DFT results

Zr₄CrN₅ (R3̄m) was studied in DFT (PBEsol), where its density of states within about 0.2 eV of the Fermi energy equals 0.314 states/eV per atom, its spin polarisation of the electronic states near the Fermi level equals -8.29 % and its largest atomic spin magnetic moment equals 1.998 μ_B.

carbon dioxide (Fm3̄m) was studied in TM, where its density of states within about 0.2 eV of the Fermi energy equals 0.684 states/eV per atom and its mean Fermi speed equals 4.014 10⁵ m/s.

Within vdW-DF3-opt1, FeSi-type PtAl (+0.5% uniaxial strain parallel to [110]) is found to have a density of states within about 0.2 eV of the Fermi energy of 0.214 states/eV per atom.

BaPbRuGe2 (I4mm) was studied in DFT (r2SCAN), where its density of states within about 0.2 eV of the Fermi energy equals 0.643 states/eV per atom.

Within hybrid DFT (HSE06), V₇Ir (I4/mmm) is found to have a density of states within about 0.2 eV of the Fermi energy of 0.675 states/eV per atom.

Sc₄PtAg₃ (P4/mmm) was studied in WC, where its density of states within about 0.2 eV of the Fermi energy equals 0.822 states/eV per atom.

Within HSE12s, Sc₃AuGa₃Ge₂ (P6̄2m) is found to have a density of states within about 0.2 eV of the Fermi energy of 0.412 states/eV per atom.

HfPtNi₂Al₄ (R3m) was studied in DFT (r2SCAN), where its density of states within about 0.2 eV of the Fermi energy equals 0.482 states/eV per atom.

Within DFT (PBEsol), WIr₂ (C2/m) is found to have a density of states within about 0.2 eV of the Fermi energy of 0.813 states/eV per atom, a Hill-averaged shear modulus G_H of 188.7 GPa, a polycrystalline Young's modulus (Hill) of 483.1 GPa, a Hill-averaged Poisson ratio of 0.280, a v_L (polycrystal) of 5.338 km/s and a shear sound speed (polycrystalline) of 2.950 km/s.

Within OFR2, HfFeNi₆ (P4/mmm) (+1% uniaxial strain parallel to [001]) is found to have a density of states within about 0.2 eV of the Fermi energy of 0.578 states/eV per atom, a spin polarisation of the electronic states near the Fermi level of -45.70 % and a largest atomic spin magnetic moment of 3.095 μ_B.

Within TASK, Nb₂RuMo (P4/mmm) is found to have a density of states within about 0.2 eV of the Fermi energy of 0.400 states/eV per atom and a mean Fermi speed of 4.408 10⁵ m/s.

CrCo₃ (I4/mmm) (-1% (001) biaxial strain) was studied in DFT (PBEsol) (remark: doubtful), where its density of states within about 0.2 eV of the Fermi energy equals 1.256 states/eV per atom, its mean Fermi speed equals 2.455 10⁵ m/s, its spin polarisation of the electronic states near the Fermi level equals -19.49 %, its largest atomic spin magnetic moment equals 0.923 μ_B, its strain energy equals 2.641 meV/atom and its average in-plane stress (tensile positive) equals -4.028 GPa.